Calculated properties

compound  system  theory  remark  result
SiH2Cl2 adsorbed on bare tetragonal W2N(001), of the β-Mo2N type  coverage 0.68 per nm², intact  rev-vdW-DF2  the surface is metastable, as it has a lower form; at best metastable, as a reacted form is lower in r2SCAN+rVV10  shortest bond from adsorbate Cl to surface W 2.64 Å
SiCl$_{4}$ on Si-terminated tetragonal WSi$_{2}$(112) in the presence of preadsorbed tungsten (18.5 × 10¹⁴ atoms/cm²)  surface cell area 1.24 nm²  rev-vdW-DF2  an adsorbed state may be short-lived; it may split as it lands; the layer is metastable  shortest Cl–W bond length between adsorbate and surface 2.46 Å; d$_{max}$(Cl-Si) within the adsorbate 2.17 Å